First-principles data

Calculations on trigonal Eu$_2$O$_2$I in #164 with DFT (r2SCAN) yield a volume per atom of 22 Å³ per atom.
Calculations on SiC: 4H-SiC with 3 C added, in charge state +1, structure 34c78d with PBEsol yield an energy relative to the initial configuration of -4.57 eV.
Calculations on Ba2PtAg in P21/m with DFT (r2SCAN) yield a D$_{calc}$ of 7.31 g cm⁻³, an energy relative to competing phases of 25 meV atom⁻¹, an E$_{coh}$ per atom of 3.73 eV per atom and an electronic density of states at the Fermi level N(E$_F$) of 0.60 per eV per atom.
With DFT (r2SCAN), we obtain for trigonal Li$_2$TiF$_6$ in #162 an enthalpy of formation of -3.5 eV per atom.
With DFT (r2SCAN), we obtain for hexagonal ScNiP in #194 an enthalpy of formation of -1.2 eV per atom.
Calculations on RhPbP in P4/nmm with DFT (r2SCAN) yield an enthalpy of formation of -0.3 eV per atom.
Calculations on the (11-20) surface of r-BN in R3m with r2SCAN+D4 yield a γ$_{surf}$ of 4.0 J m⁻².
Calculations on TlAlO2 in Pna21 with DFT (r2SCAN) yield a magnetization M of 0.0 μ_B/atom.
With r2SCAN+rVV10, we obtain for orthorhombic ScHfSb in #63 an area-averaged γ of the equilibrium crystal shape (ECS) of 1.13 J m⁻², a flatness of the Wulff construction of 1.63, a degree of elongation of the equilibrium particle shape of 1 and a formation energy of a 5 nm nanoparticle of -0.540 eV per atom.
With DFT (PBE), we obtain for tetragonal Cs$_2$Cu$_9$Te$_2$Se$_5$ in #107 a volume per atom of 22 Å³ per atom.
Calculations on alpha-quartz-type GaAsO$_4$ with r2SCAN+rVV10, averaged at 300 K yield an average hole effective mass of 12.68 m₀.
Calculations on Si with 10% Ge, doped with 10^19.45 cm⁻³ B, grown at 425 °C with r2SCAN (remark: an upper limit) yield a log10 of the compensating charge concentration in cm⁻³ of 12.
With HSE06+D3, we obtain for monoclinic PbHg$_2$Cl$_8$ in #12 an enthalpy of formation of -0.7 eV per atom.
Calculations on rhombohedral TlSbF$_6$ in #148 with DFT (r2SCAN) yield a D$_{calc}$ of 5.66 g cm⁻³, an energy relative to competing phases of -169 meV atom⁻¹ and an E$_{coh}$ per atom of 3.71 eV per atom.
Calculations on orthorhombic Ba$_3$IrC in #63 with r2SCAN+rVV10 yield a magnetization M of 0.2 μ_B/atom.
Calculations on the hexagonal Pt$_2$In$_3$ (0001) surface in #194 with RPBE yield a COOH adsorption energy (RPBE) of -0.32 eV.